Relaxed structures from a DFT study of the Ga vacancy at the Sb core of the 30° Shockley partial in GaSb (F-43m)

They can include metastable forms and reference structures, such as a clean host or a free molecule. Learned potentials proposed many of the starting structures, and made any amorphous part.

The defect in the dipole's cell (Ga287Sb288, net moment 1 μB), relaxed in r2SCAN:
575
Lattice="23.1983 -21.2788 1.0439 21.9976 21.2788 -0.9209 0 0 17.3492" pbc="T T T"
Sb 13.515 10.17 -0.406
Ga 16.037 11.046 -0.264
Ga 31.068 11.063 -0.306
Sb 18.576 6.613 -0.221
Sb 26.119 6.621 -0.172
Ga 21.088 7.494 -0.178
Ga 28.615 7.501 -0.223
Sb 21.075 10.156 -0.188
Sb 28.585 10.152 -0.225
Ga 23.583 11.04 -0.177
Sb 16.071 13.715 -0.228
Ga 18.593 14.593 -0.152
Ga 26.096 14.591 -0.161
Sb 23.595 13.701 -0.135
Sb 26.135 17.248 -0.074
Sb 18.665 17.255 -0.057
Ga 21.189 18.154 -0.028
Ga 29.063 -3.096 0.258
Sb 34.23 -3.876 0.428
Ga 14.031 -3.151 0.357
Ga 11.6 -6.83 0.52
Ga 34.213 -6.565 0.528
Sb 11.62 -4.228 0.535
Sb 9.072 -7.587 0.653
Ga 6.626 -3.119 0.791
Ga 36.776 -3.038 0.925
Sb 6.692 -0.447 0.943
Ga 4.246 0.48 1.049
Sb 44.607 -0.457 1.186
Ga 42.13 0.447 1.253
Sb 4.581 3.122 1.304
Sb 36.941 -0.392 1.415
Ga 7.143 3.98 1.361
Sb 7.19 6.644 1.471
Ga 37.32 4.057 1.628
Sb 37.357 6.696 1.668
Ga 9.736 7.474 1.655
Ga 12.258 11.089 1.737
Sb 12.337 2.991 1.778
Sb 34.834 3.219 1.829
Sb 14.794 6.61 1.835
Ga 32.357 7.564 1.804
Sb 32.338 10.202 1.834
Ga 14.831 3.938 1.906
Sb 29.882 6.634 1.935
Ga 17.307 7.499 1.935
Sb 17.304 10.165 1.919
Sb 19.904 3.08 2.036
Ga 29.941 3.978 2.002
Sb 22.354 6.614 2
Ga 24.858 7.494 1.998
Sb 24.832 10.15 1.989
Ga 19.818 11.045 1.978
Ga 27.331 11.03 1.952
Sb 19.841 13.708 2.021
Sb 27.326 13.681 1.991
Ga 22.351 14.595 2.043
Sb 10.348 -0.705 2.126
Sb 32.522 -0.434 2.127
Sb 27.455 3.088 2.057
Ga 22.412 3.957 2.06
Sb 22.409 17.255 2.137
Ga 24.918 18.154 2.119
Sb 17.513 -0.458 2.217
Sb 25.12 -0.455 2.197
Ga 20.023 0.427 2.201
Ga 27.612 0.434 2.159
Ga 22.776 -17.266 2.35
Ga 12.745 0.377 2.27
Sb 20.27 -18.164 2.388
Sb 22.842 -14.609 2.435
Ga 25.355 -13.726 2.441
Ga 22.83 -6.64 2.44
Sb 22.764 -3.985 2.364
Ga 17.735 -3.103 2.391
Ga 25.266 -3.107 2.367
Ga 17.852 -13.706 2.503
Sb 17.855 -11.056 2.53
Sb 25.375 -11.066 2.474
Ga 20.354 -10.176 2.479
Ga 27.892 -10.188 2.515
Sb 20.328 -7.522 2.459
Sb 27.88 -7.527 2.488
Sb 15.269 -4.031 2.516
Sb 30.353 -3.978 2.47
Ga 32.863 -3.053 2.525
Ga 15.313 -6.676 2.557
Ga 30.396 -6.639 2.568
Sb 32.948 -11.113 2.667
Ga 12.848 -10.224 2.675
Sb 12.831 -7.587 2.71
Sb 35.479 -7.505 2.729
Ga 10.346 -3.295 2.657
Ga 34.812 0.706 2.665
Ga 7.821 -6.721 2.841
Sb 7.842 -4.082 2.908
Ga 38.011 -6.658 2.973
Ga 8.102 0.439 3.045
Sb 38.07 -3.993 3.068
Ga 40.618 -3.128 3.163
Sb 3.069 -0.456 3.224
Ga 0.593 0.455 3.29
Sb 40.896 -0.472 3.406
Ga 38.427 0.395 3.514
Sb 8.432 3.064 3.528
Sb 38.543 3.087 3.741
Ga 11.013 3.858 3.882
Sb 10.995 6.557 3.868
Ga 36.112 7.558 3.858
Sb 13.515 10.172 3.934
Ga 33.626 4.169 3.989
Sb 33.589 6.777 3.985
Ga 13.512 7.487 3.98
Ga 31.09 11.053 4.03
Sb 16.132 3.079 4.128
Sb 18.584 6.622 4.122
Ga 28.626 7.514 4.11
Sb 21.079 10.161 4.149
Sb 28.594 10.165 4.11
Ga 16.035 11.053 4.076
Sb 16.061 13.724 4.114
Sb 23.695 3.084 4.239
Sb 31.206 3.092 4.155
Ga 18.642 3.962 4.195
Ga 26.189 3.965 4.22
Sb 26.13 6.621 4.163
Ga 21.094 7.501 4.163
Ga 23.586 11.045 4.161
Sb 23.602 13.705 4.201
Ga 18.584 14.594 4.193
Ga 26.106 14.592 4.176
Ga 23.849 0.432 4.35
Ga 31.273 0.41 4.304
Sb 18.645 17.255 4.295
Sb 26.161 17.253 4.259
Ga 21.165 18.152 4.319
Sb 21.355 -0.451 4.361
Sb 28.802 -0.454 4.381
Ga 16.288 0.433 4.41
Sb 24.008 -18.159 4.514
Ga 26.533 -17.263 4.524
Ga 21.5 -3.102 4.523
Ga 19.026 -17.27 4.574
Sb 26.606 -14.605 4.613
Ga 21.59 -13.724 4.612
Sb 21.604 -11.065 4.645
Ga 24.111 -10.183 4.638
Sb 24.091 -7.525 4.618
Ga 19.073 -6.644 4.63
Ga 26.601 -6.649 4.642
Sb 19.01 -3.99 4.557
Sb 26.541 -3.993 4.559
Ga 29.048 -3.099 4.6
Sb 13.801 -0.485 4.567
Sb 19.088 -14.611 4.654
Ga 29.133 -13.728 4.673
Sb 29.163 -11.061 4.697
Ga 16.608 -10.188 4.716
Sb 16.584 -7.541 4.709
Ga 14.012 -3.13 4.673
Sb 14.12 -11.088 4.81
Ga 31.692 -10.187 4.81
Sb 31.702 -7.505 4.758
Sb 34.249 -3.879 4.761
Ga 11.555 -6.662 4.873
Ga 34.222 -6.567 4.86
Sb 11.529 -4 4.901
Sb 9.074 -7.579 4.992
Ga 6.674 -3.148 5.12
Ga 36.82 -3.081 5.241
Sb 6.904 -0.48 5.248
Ga 34.898 0.7 5.18
Ga 4.415 0.453 5.357
Sb 44.524 -0.457 5.56
Ga 42.043 0.449 5.641
Sb 4.602 3.113 5.634
Sb 37.185 -0.462 5.697
Ga 7.15 3.979 5.692
Sb 7.196 6.645 5.8
Ga 37.346 4.061 5.925
Sb 37.367 6.699 6.005
Ga 9.733 7.49 6.002
Sb 34.875 3.199 6.08
Ga 12.258 11.096 6.075
Sb 12.315 3.019 6.168
Sb 14.791 6.611 6.184
Ga 32.351 7.574 6.188
Sb 32.339 10.21 6.195
Ga 14.841 3.939 6.27
Ga 29.932 3.984 6.302
Sb 22.368 6.624 6.337
Sb 29.876 6.639 6.275
Ga 17.309 7.498 6.277
Ga 24.868 7.501 6.331
Sb 17.304 10.164 6.255
Sb 24.838 10.156 6.325
Ga 19.82 11.042 6.315
Ga 27.337 11.033 6.292
Sb 27.329 13.684 6.334
Sb 32.742 -0.378 6.407
Sb 19.936 3.09 6.382
Sb 27.447 3.088 6.397
Ga 22.434 3.968 6.401
Sb 19.845 13.704 6.355
Ga 22.355 14.593 6.377
Ga 24.926 18.157 6.445
Sb 17.646 -0.457 6.539
Ga 20.119 0.439 6.523
Ga 27.561 0.433 6.537
Sb 22.418 17.253 6.465
Sb 25.08 -0.456 6.557
Sb 20.254 -18.163 6.731
Ga 22.763 -17.264 6.693
Sb 22.763 -3.987 6.707
Ga 17.753 -3.109 6.721
Ga 25.263 -3.107 6.707
Sb 22.835 -14.607 6.774
Ga 17.86 -13.705 6.839
Ga 25.348 -13.717 6.78
Sb 25.376 -11.058 6.81
Ga 20.356 -10.175 6.82
Sb 20.327 -7.521 6.804
Sb 27.89 -7.514 6.824
Ga 22.828 -6.642 6.781
Sb 15.275 -4.013 6.829
Sb 30.376 -3.954 6.799
Ga 32.892 -3.014 6.845
Ga 12.58 0.42 6.779
Sb 17.858 -11.055 6.878
Ga 27.894 -10.177 6.854
Ga 15.324 -6.664 6.881
Ga 30.409 -6.621 6.897
Sb 32.947 -11.103 7.006
Ga 12.852 -10.225 6.981
Sb 12.842 -7.587 6.986
Sb 35.474 -7.5 7.071
Ga 7.824 -6.721 7.185
Ga 10.318 -3.256 7.173
Ga 38.004 -6.651 7.324
Sb 7.825 -4.082 7.28
Sb 38.05 -3.985 7.436
Ga 40.594 -3.115 7.516
Sb 3.113 -0.451 7.501
Ga 7.953 0.479 7.524
Ga 0.639 0.458 7.577
Sb 10.307 -0.663 7.776
Sb 40.777 -0.45 7.804
Sb 8.403 3.096 7.886
Ga 38.287 0.482 7.951
Sb 38.515 3.143 8.093
Sb 10.984 6.579 8.216
Ga 36.11 7.569 8.195
Ga 10.996 3.886 8.273
Ga 33.64 4.011 8.302
Sb 33.625 6.669 8.312
Ga 13.507 7.497 8.326
Sb 13.516 10.18 8.271
Ga 16.04 11.051 8.413
Ga 31.077 11.072 8.371
Sb 16.073 13.719 8.447
Sb 16.159 3.086 8.477
Sb 31.172 3.122 8.481
Ga 18.659 3.977 8.532
Sb 18.597 6.635 8.461
Sb 26.125 6.626 8.504
Ga 21.106 7.509 8.5
Ga 28.62 7.507 8.452
Sb 21.084 10.167 8.489
Sb 28.592 10.159 8.45
Ga 23.59 11.047 8.499
Sb 23.597 13.706 8.541
Ga 18.595 14.596 8.525
Ga 26.099 14.592 8.516
Ga 31.398 0.477 8.55
Sb 23.7 3.086 8.584
Ga 26.192 3.972 8.562
Sb 26.133 17.249 8.6
Sb 18.667 17.256 8.62
Sb 21.339 -0.449 8.733
Sb 28.902 -0.444 8.679
Ga 16.458 0.445 8.711
Ga 23.823 0.431 8.714
Ga 21.191 18.155 8.651
Sb 24.018 -18.158 8.843
Ga 19.023 -17.268 8.921
Ga 26.541 -17.263 8.852
Sb 26.608 -14.604 8.942
Sb 19.003 -3.988 8.903
Sb 26.552 -3.983 8.895
Ga 21.493 -3.102 8.864
Ga 29.063 -3.095 8.931
Sb 14.015 -0.465 8.85
Sb 19.086 -14.61 8.996
Ga 21.589 -13.722 8.953
Ga 29.135 -13.733 9.007
Sb 21.609 -11.064 8.983
Sb 29.162 -11.064 9.032
Ga 24.116 -10.18 8.978
Sb 24.099 -7.522 8.955
Ga 19.063 -6.642 8.972
Ga 26.61 -6.641 8.977
Ga 14.046 -3.128 9.009
Ga 16.595 -10.178 9.055
Ga 31.685 -10.174 9.144
Sb 16.566 -7.524 9.055
Sb 31.694 -7.495 9.095
Sb 34.229 -3.873 9.102
Sb 14.098 -11.06 9.153
Ga 11.616 -6.811 9.2
Ga 34.213 -6.561 9.199
Sb 11.634 -4.198 9.224
Sb 9.084 -7.576 9.329
Ga 6.624 -3.122 9.468
Ga 36.776 -3.037 9.599
Sb 6.678 -0.446 9.642
Ga 4.239 0.482 9.736
Sb 44.61 -0.457 9.87
Ga 42.132 0.446 9.933
Sb 4.579 3.126 9.979
Sb 36.941 -0.392 10.089
Ga 7.139 3.988 10.057
Sb 7.186 6.654 10.145
Ga 37.32 4.056 10.303
Sb 37.359 6.695 10.345
Ga 9.719 7.518 10.341
Ga 12.257 11.101 10.412
Sb 12.344 3.036 10.505
Sb 34.834 3.22 10.503
Sb 14.804 6.63 10.517
Ga 32.36 7.572 10.481
Sb 32.343 10.213 10.513
Ga 14.848 3.962 10.611
Sb 29.885 6.64 10.612
Ga 17.317 7.512 10.614
Sb 17.31 10.176 10.595
Ga 27.341 11.043 10.627
Sb 10.42 -0.649 10.71
Sb 19.93 3.093 10.727
Sb 27.457 3.091 10.734
Ga 22.429 3.97 10.74
Ga 29.943 3.982 10.678
Sb 22.367 6.626 10.678
Ga 24.868 7.506 10.674
Sb 24.842 10.161 10.664
Ga 19.824 11.053 10.654
Sb 19.845 13.715 10.697
Sb 27.34 13.695 10.665
Ga 22.357 14.599 10.72
Sb 32.519 -0.433 10.801
Ga 27.614 0.435 10.836
Sb 22.418 17.258 10.815
Ga 24.928 18.158 10.798
Sb 25.122 -0.452 10.878
Sb 17.609 -0.446 10.939
Ga 20.085 0.441 10.899
Ga 22.774 -17.265 11.026
Sb 22.766 -3.984 11.043
Ga 25.268 -3.105 11.044
Ga 12.822 0.433 11.038
Sb 20.27 -18.166 11.064
Sb 22.842 -14.609 11.111
Ga 25.355 -13.725 11.119
Sb 25.376 -11.065 11.149
Sb 20.331 -7.521 11.137
Ga 22.832 -6.639 11.115
Sb 30.352 -3.976 11.144
Ga 17.744 -3.099 11.067
Ga 17.854 -13.707 11.179
Sb 17.858 -11.056 11.208
Ga 20.357 -10.174 11.155
Ga 27.892 -10.186 11.191
Sb 27.88 -7.524 11.163
Ga 15.312 -6.631 11.233
Ga 30.396 -6.638 11.242
Sb 15.26 -3.973 11.202
Ga 32.862 -3.052 11.199
Sb 32.941 -11.082 11.339
Ga 10.36 -3.232 11.342
Ga 34.81 0.706 11.338
Ga 12.851 -10.201 11.354
Sb 12.835 -7.556 11.398
Sb 35.479 -7.496 11.403
Ga 7.835 -6.701 11.517
Ga 38.012 -6.654 11.648
Sb 7.862 -4.06 11.58
Sb 38.07 -3.99 11.743
Ga 8.158 0.47 11.695
Ga 40.619 -3.127 11.839
Sb 3.084 -0.454 11.916
Ga 0.604 0.455 11.975
Sb 40.894 -0.471 12.083
Ga 38.425 0.395 12.189
Sb 8.474 3.096 12.194
Sb 38.544 3.087 12.416
Sb 10.989 6.605 12.527
Ga 36.113 7.563 12.532
Ga 11.058 3.925 12.646
Sb 13.518 10.188 12.607
Ga 33.627 4.17 12.664
Sb 33.591 6.779 12.66
Ga 13.507 7.506 12.658
Ga 31.098 11.076 12.707
Sb 16.131 3.078 12.817
Sb 31.207 3.094 12.83
Sb 18.588 6.628 12.799
Sb 26.136 6.628 12.839
Ga 21.097 7.508 12.838
Ga 28.631 7.524 12.786
Sb 21.085 10.168 12.825
Sb 28.602 10.178 12.786
Ga 16.037 11.061 12.752
Ga 23.592 11.052 12.836
Sb 16.063 13.731 12.789
Sb 23.701 3.088 12.92
Ga 18.632 3.968 12.87
Ga 26.193 3.97 12.898
Sb 23.612 13.712 12.876
Ga 18.586 14.597 12.868
Ga 26.118 14.603 12.852
Sb 26.184 17.264 12.935
Ga 16.204 0.406 13.039
Ga 23.859 0.434 13.04
Ga 31.273 0.411 12.981
Sb 18.648 17.258 12.971
Ga 21.169 18.153 12.994
Sb 28.803 -0.453 13.059
Sb 21.371 -0.448 13.065
Sb 24.009 -18.158 13.189
Ga 19.027 -17.27 13.25
Ga 26.533 -17.263 13.201
Sb 19.005 -3.985 13.24
Sb 26.542 -3.992 13.236
Ga 21.496 -3.102 13.2
Sb 19.09 -14.612 13.329
Sb 26.607 -14.604 13.29
Ga 21.591 -13.723 13.288
Sb 21.605 -11.064 13.32
Ga 24.112 -10.182 13.314
Sb 24.091 -7.525 13.294
Ga 19.073 -6.637 13.307
Ga 26.602 -6.649 13.318
Ga 29.049 -3.099 13.277
Ga 14.02 -2.956 13.344
Ga 29.135 -13.727 13.354
Sb 29.163 -11.06 13.373
Ga 16.607 -10.175 13.386
Sb 16.58 -7.525 13.379
Sb 31.7 -7.498 13.436
Sb 34.248 -3.877 13.436
Sb 13.701 -0.305 13.446
Sb 14.12 -11.081 13.484
Ga 31.688 -10.178 13.491
Ga 34.221 -6.565 13.535
Ga 11.557 -6.588 13.551
Sb 11.551 -3.913 13.598
Sb 9.088 -7.551 13.67
Ga 6.702 -3.128 13.8
Ga 36.818 -3.08 13.916
Sb 6.991 -0.468 13.928
Ga 34.897 0.7 13.853
Ga 4.475 0.452 14.037
Sb 44.523 -0.457 14.236
Ga 42.042 0.45 14.316
Sb 4.613 3.114 14.304
Sb 37.183 -0.461 14.372
Ga 7.162 3.967 14.359
Sb 7.205 6.638 14.473
Ga 37.346 4.062 14.598
Sb 12.262 2.754 14.737
Sb 37.368 6.699 14.677
Ga 9.74 7.495 14.68
Sb 34.876 3.199 14.754
Sb 14.77 6.581 14.845
Ga 12.257 11.097 14.752
Ga 14.686 3.891 14.899
Sb 29.877 6.641 14.95
Ga 17.285 7.482 14.946
Ga 32.352 7.577 14.862
Sb 17.297 10.154 14.928
Sb 32.339 10.214 14.868
Ga 29.933 3.984 14.977
Sb 22.366 6.624 15.012
Ga 24.868 7.505 15.006
Sb 24.843 10.163 15
Ga 19.813 11.036 14.989
Ga 27.344 11.049 14.966
Sb 19.844 13.701 15.029
Sb 27.346 13.705 15.009
Sb 32.743 -0.378 15.082
Sb 19.922 3.086 15.055
Sb 27.449 3.088 15.074
Ga 22.423 3.965 15.076
Ga 22.356 14.592 15.051
Sb 22.424 17.253 15.138
Ga 24.934 18.158 15.117
Sb 17.588 -0.452 15.193
Sb 25.085 -0.456 15.243
Ga 20.073 0.433 15.204
Ga 27.564 0.433 15.218
Sb 20.255 -18.163 15.406
Ga 22.765 -17.264 15.368
Sb 22.76 -3.987 15.383
Ga 17.724 -3.101 15.396
Ga 25.261 -3.109 15.384
Sb 22.837 -14.607 15.45
Ga 17.86 -13.702 15.51
Ga 25.349 -13.718 15.457
Sb 17.858 -11.052 15.546
Sb 25.377 -11.058 15.486
Ga 20.356 -10.173 15.495
Ga 27.895 -10.178 15.531
Sb 20.325 -7.519 15.48
Sb 27.89 -7.515 15.5
Ga 15.315 -6.642 15.546
Ga 22.826 -6.641 15.457
Sb 15.242 -3.993 15.485
Sb 30.377 -3.955 15.476
Ga 32.892 -3.015 15.522
Ga 12.849 -10.213 15.65
Sb 12.836 -7.573 15.65
Ga 30.41 -6.623 15.577
Sb 32.946 -11.099 15.684
Sb 35.474 -7.499 15.747
Ga 7.843 -6.678 15.86
Ga 10.353 -3.096 15.881
Ga 38.003 -6.651 16
Sb 7.874 -4.032 15.963
Sb 38.05 -3.984 16.11
Ga 40.593 -3.114 16.19
Sb 3.128 -0.45 16.163
Ga 8.09 0.442 16.22
Ga 0.649 0.458 16.245
Sb 40.774 -0.45 16.477
Sb 10.562 -0.521 16.587
Ga 38.284 0.484 16.625
Sb 8.412 3.084 16.551
Sb 38.515 3.144 16.767
Ga 11.037 3.825 16.806
Sb 10.995 6.536 16.871
Ga 36.11 7.567 16.865
Ga 33.641 4.009 16.976
Sb 33.625 6.667 16.985
Ga 13.5 7.485 16.985
Sb 16.091 3.064 17.097
Ga 31.401 0.476 17.226
Sb 31.173 3.121 17.156
Ga 18.606 3.948 17.192
Ga 26.187 3.967 17.236
Ga 16.274 0.41 17.32
Sb 23.692 3.081 17.257
Sb 13.786 -0.549 17.379
Sb 21.315 -0.453 17.404
Sb 28.907 -0.445 17.356
Ga 23.807 0.428 17.39
Sb 24.023 -18.158 17.516
Ga 26.548 -17.266 17.522
Ga 21.482 -3.105 17.537
Ga 19.023 -17.267 17.595
Sb 26.612 -14.607 17.616
Ga 21.588 -13.722 17.628
Sb 24.098 -7.522 17.63
Ga 19.056 -6.639 17.647
Sb 18.989 -3.986 17.571
Sb 26.552 -3.984 17.57
Sb 19.085 -14.608 17.669
Ga 29.143 -13.74 17.677
Sb 21.608 -11.064 17.658
Sb 29.165 -11.07 17.708
Ga 16.594 -10.179 17.723
Ga 24.115 -10.18 17.653
Sb 16.561 -7.528 17.714
Ga 26.609 -6.643 17.653
Sb 14.096 -11.062 17.818
Ga 31.689 -10.183 17.826
Sb 31.695 -7.502 17.775
